Calculated properties

compound	space group	case	functional	remark	result
ordered InSb0.75As0.25	P-43m	-	LDA	-	volume 32 Å^3/atom
Pb2Ge5C	P3m1	-	GGA-PBE	-	calculated energy gap 0.0 eV
Nb2S5	Pbam	at 7.5 GPa	GGA-PBEsol	-	calculated energy gap 0.0 eV
SnPbSSe	-	isolated sheet	GGA-PBE	doubtful	conduction band minimum below the vacuum level 2.7 eV
Hg2STe	P3m1	+0.5% biaxial strain in the (0001) plane	WC	-	volume 30 Å^3/atom
ordered Mg0.25Cd0.25Zn0.5O	Amm2	-1% uniaxial deformation along [100]	GGA-PBEsol	-	energy difference ΔE with respect to the unstrained lattice 0.408 meV per atom; σ (uniaxial, tension positive) -1.045 GPa
Cs2SnPbBr3Cl3	Pmmm	-	r²SCAN	doubtful: it includes the strain energy of another functional's geometry	ΔHf -1.6 eV per atom
WOs2Al	Fm-3m	-	PET-OMat-S (machine-learned potential)	-	lowest ω_opt(Γ) (< 0 if imaginary) 140.2 1/cm